C (space group Fd-3m), interstitial C next to interstitial H, charge 0, Cs symmetry, local vibrational mode: the 5th highest of 7, mostly of atoms other than the defect's H and C by r2SCAN meta-GGA -> wave number within the harmonic approximation 1562 1/cm